DFT results

Task: estimate the RPA, on RPBE's structures result for the (111) surface of Ag (Fm-3m) (sites: 1).
Answer: S adsorption energy (RPA) -0.39 eV